DFT results

When tetragonal Ca₆PAsCl₆ (P4/mmm, No. 123) is calculated with PET-OMAD-S (machine-learned potential), the bulk modulus K is 43 GPa.
When rhombohedral V₃NiSi₄ (R3, No. 146) is calculated with PET-OMat-S (machine-learned potential), the bulk modulus K is 168 GPa.
When cubic Cd₂SnO₄ (Fd-3m, No. 227) is calculated with MACE-MPA-0 (machine-learned potential), the bulk modulus K is 113 GPa.
We ran PET-OMat-S+D3(BJ) (machine-learned potential) on BiNbI8 (C2/m) and found that its bulk modulus K is 13 GPa.
We ran PET-OMAD-S (machine-learned potential) on hexagonal TaNbN₂ (P-6m2, No. 187) and found that its bulk modulus K is 305 GPa.
As measured, BN (P63mc) has a bulk modulus of 400 GPa (wurtzite, 300 K). We ran GGA-PBEsol on w-BN (P6₃mc, No. 186) and found that its bulk modulus K is 385 GPa.
We ran MACE-MPA-0 (machine-learned potential) on Mg2GaAl3O8 (C2/m) and found that its bulk modulus K is 190 GPa.
We ran MACE-MPA-0 (machine-learned potential) on monoclinic In₂GaP₃ (Cm, No. 8) and found that its bulk modulus K is 71 GPa.
We ran PET-OMat-S (machine-learned potential) on monoclinic In₃Al₃P₂As₄ (Cm, No. 8) and found that its bulk modulus K is 60 GPa.
We ran MACE-MPA-0 (machine-learned potential) on tetragonal ZrNiSi₂ (P4/mmm, No. 123) and found that its bulk modulus K is 162 GPa.
We ran LDA on trigonal In₃GaSe₃S (P3m1, No. 156) and found that its bulk modulus K is 31 GPa.
We ran PET-OMat-S (machine-learned potential) on HfCuAl (F-43m) and found that its bulk modulus K is 112 GPa.